| Formula | Method | Remark | Result |
|---|---|---|---|
| film of MoN(10-10) on AgAuF4(100) | r²SCAN+rVV10 | this method failed a lab check: work of separation | work of separation 3.19 J/m² |
| film of MoB2(10-14) on Ta2Si(101) | r²SCAN+rVV10 | - | work of separation 4.36 J/m²; shortest distance across 2.16 Å; contact potential 0.68 eV |
| film of cubic CdSe(110) on ZnTe(110) | r²SCAN+rVV10 | - | work of separation 0.94 J/m²; shortest distance across 2.44 Å; interface dipole -0.03 eV |
| film of SrZn2P2(10-11) on AlInP2(001) [zincblende (100)] | r²SCAN+rVV10 | - | work of separation 0.92 J/m²; shortest distance across 2.47 Å; interface dipole -0.64 eV |
| film of HfS3(001) on rhombohedral Al2O3(01-12) | r²SCAN+rVV10 | - | work of separation 0.40 J/m²; shortest distance across 2.91 Å; interface dipole -0.49 eV |
| P4/nmm LaOBr(001) on R3m KNO3(11-20) | r²SCAN+rVV10 | - | work of separation 0.23 J/m²; shortest distance across 2.78 Å; interface dipole 1.07 eV |
| R-3m GeSb2Te4(0001) on R3m GeTe(11-20) | r²SCAN+rVV10 | - | work of separation 0.31 J/m²; shortest distance across 3.32 Å; interface dipole -0.08 eV |
| film of TiSi(110) on Ti5Si3(10-10) | r²SCAN+rVV10 | - | work of separation 4.27 J/m²; shortest distance across 2.44 Å; contact potential 0.70 eV |
| film of ZnGeAs2(110) on In2Se3(10-10) | r²SCAN+rVV10 | - | work of separation 0.65 J/m²; shortest distance across 2.39 Å; interface dipole -0.19 eV |
| film of PbTe(100) on tetragonal GeO2(100) | r²SCAN+rVV10 | - | work of separation 0.43 J/m²; shortest distance across 2.75 Å; interface dipole -0.79 eV |
| W(110) on a TaN-terminated ε-Fe2N-structured Ta2N(11−21) substrate | r²SCAN+rVV10 | - | work of separation 4.86 J/m²; work of adhesion (at most twice the metal's surface energy) 4.86 J/m²; contact angle 76 degrees; spacing 2.28 Å |
| film of YOF(0001) on MgI2(0001) | r²SCAN+rVV10 | - | work of separation 0.20 J/m²; shortest distance across 3.27 Å; interface dipole 0.14 eV |